First-principles data

gaseous SrS, name: strontium monosulfide by binary-encounter-Bethe (BEB) theory on Hartree-Fock orbitals with an ωB97M-V threshold (remark: not checked against measurements) => peak electron-impact total ionization cross section (TICS) 14.4 Å², electron energy at the ionization cross section maximum 36 eV
gaseous ScCl2I, name: dichloroiodoscandium by binary-encounter-Bethe (BEB) theory on Hartree-Fock orbitals with an ωB97M-V threshold (remark: not checked against measurements; Hartree-Fock's electronic state may differ from DFT's) => peak electron-impact total ionization cross section (TICS) 14.2 Å², electron energy at the ionization cross section maximum 64 eV
gaseous Si(GeH3)Cl3, name: trichloro(germyl)silane by binary-encounter-Bethe (BEB) theory on Hartree-Fock orbitals with an ωB97M-V threshold (remark: not checked against measurements) => peak electron-impact total ionization cross section (TICS) 15.8 Å², electron energy at the ionization cross section maximum 68 eV
gaseous Be(OH), name: hydroxoberyllium by binary-encounter-Bethe (BEB) theory on Hartree-Fock orbitals with an ωB97M-V threshold (remark: not checked against measurements) => peak electron-impact total ionization cross section (TICS) 3.82 Å², electron energy at the ionization cross section maximum 70 eV